## the aqueous conversion of [Sc(C2H5O7P2)(OH)(H2O)3]⁻ (distorted octahedral, singlet, ligand bound by 2 phosphoryl O, protonated at alcohol O and phosphoryl O) to [Sc(C2H5O7P2)(OH)(H2O)2]⁻ (octahedral, singlet, ligand bound by 3 phosphoryl O, protonated at alcohol O and phosphoryl O), balanced by liquid water; ligand, in any protonation state: 1-hydroxyethane-1,1-diphosphonate
ωB97M-V/SMD//B3LYP-D4 with no outer waters results
remark: not checked against measurements
standard Gibbs free energy change at 25 °C: 10.2 kJ/mol

## aqueous conversion of [Cu(C3H6NO2)(H2O)4]⁺ (octahedral, doublet, ligand bound by 1 amine N and 1 carboxyl O) to [Cu(C3H6NO2)(H2O)3]⁺ (square pyramidal, doublet, ligand bound by 1 amine N and 1 carboxyl O), balanced by liquid water; ligand, in any protonation state: β-alaninate
PBE0-D3(BJ)/SMD//B3LYP-D4 with no outer waters results
remark: not checked against measurements
standard Gibbs free energy change at 25 °C: -3.1 kJ/mol

## aqueous conversion of [TiOCl3(OH)]²⁻ (distorted square pyramidal, singlet) to [TiOCl3(OH)(H2O)]²⁻ (octahedral, singlet), balanced with H2O(l)
PBE0-D3(BJ)/SMD//B3LYP-D4 with no outer waters results
remark: not checked against measurements
standard Gibbs free energy change at 25 °C: 10.1 kJ/mol

## aqueous conversion of [Ga(C3H2O4)(OH)(H2O)3] (octahedral, singlet, ligand bound by 2 carboxyl O) to [Ga(C3H2O4)(OH)(H2O)2] (trigonal bipyramidal, singlet, ligand bound by 2 carboxyl O), balanced by liquid water; ligand, in any protonation state: malonate
PBE0-D3(BJ)/SMD//B3LYP-D4 with no outer waters results
remark: not checked against measurements
standard Gibbs free energy change at 25 °C: 0.1 kJ/mol

## the aqueous conversion of [CdCl(OH)(H2O)3] (distorted trigonal bipyramidal, singlet) to [CdCl(OH)(H2O)2] (tetrahedral, singlet), balanced by liquid water
r²SCAN-D4/SMD//B3LYP-D4 with no outer waters results
remark: not checked against measurements
standard Gibbs free energy change at 25 °C: 0.1 kJ/mol

## aqueous conversion of [Ga(C6H5O7)(OH)(H2O)2]⁻ (octahedral, singlet, ligand bound by 1 alcohol O and 2 carboxyl O, protonated at carboxyl O) to [Ga(C6H6O7)(OH)2]⁻ (tetrahedral, singlet, ligand bound by 1 alcohol O and 1 carboxyl O, protonated at carboxyl O ×2), balanced by liquid water; ligand, in any protonation state: citrate
PBE0-D3(BJ)/SMD//B3LYP-D4 with no outer waters results
remark: not checked against measurements
standard Gibbs free energy change at 25 °C: 2.4 kJ/mol

## aqueous conversion of [Zr(O2)(OH)3(H2O)]⁻ (roughly trigonal prismatic, singlet, ligand bound by 2 O) to [Zr(O2)(OH)3]⁻ (trigonal bipyramidal, singlet, ligand bound by 2 O), balanced by liquid water; ligand, in any protonation state: peroxide
LC-ωPBE-D3(BJ)/SMD//B3LYP-D4 with no outer waters results
remark: not checked against measurements
standard Gibbs free energy change at 25 °C: -0.4 kJ/mol

## aqueous conversion of [CeF5(H2O)2]⁻ (pentagonal bipyramidal, singlet) to [CeF5(H2O)3]⁻ (dodecahedral, singlet), balanced with H2O(l)
ωB97M-V/SMD//B3LYP-D4 with 12 explicit outer waters and a learned potential's vibrations results
remark: not checked against measurements; unsure by about 10 kJ/mol
standard Gibbs free energy change at 25 °C: 11.0 kJ/mol

## aqueous conversion of [Bi(C3H4N2)(H2O)7]³⁺ (dodecahedral, singlet, ligand bound by 1 ring N, protonated at ring N) to [Bi(C3H4N2)(H2O)8]³⁺ (capped square antiprismatic, singlet, ligand bound by 1 ring N, protonated at ring N), balanced by liquid water; ligand, in any protonation state: pyrazole
r²SCAN-D4/SMD//B3LYP-D4 with no outer waters results
remark: not checked against measurements
standard Gibbs free energy change at 25 °C: 9.4 kJ/mol

## aqueous conversion of [Fe(C4H4O5)(H2O)4]⁺ (octahedral, sextet, ligand bound by 1 alcohol O and 1 carboxyl O, protonated at carboxyl O) to [Fe(C4H4O5)(H2O)3]⁺ (octahedral, sextet, ligand bound by 1 alcohol O and 2 carboxyl O, protonated at carboxyl O), balanced by liquid water; ligand, in any protonation state: L-malate
PBE0-D3(BJ)/SMD//B3LYP-D4 with no outer waters results
remark: not checked against measurements
standard Gibbs free energy change at 25 °C: 11.9 kJ/mol

## the aqueous conversion of [TiO(C2H4NO2)(OH)3(H2O)]²⁻ (distorted octahedral, singlet, ligand bound by 1 amine N) to [TiO(C2H4NO2)(OH)3]²⁻ (trigonal bipyramidal, singlet, ligand bound by 1 amine N), balanced by liquid water; ligand, in any protonation state: glycinate
PBE0-D3(BJ)/SMD//B3LYP-D4 with no outer waters results
remark: not checked against measurements
standard Gibbs free energy change at 25 °C: -15.4 kJ/mol

## aqueous conversion of [Ce(C2O4)2(H2O)4]⁻ (dodecahedral, doublet, ligand bound by 4 carboxyl O) to [Ce(C2O4)2(H2O)3]⁻ (capped octahedral, doublet, ligand bound by 4 carboxyl O), balanced by liquid water; ligand, in any protonation state: oxalate
PBE0-D3(BJ)/SMD//B3LYP-D4 with no outer waters results
remark: not checked against measurements
standard Gibbs free energy change at 25 °C: -3.4 kJ/mol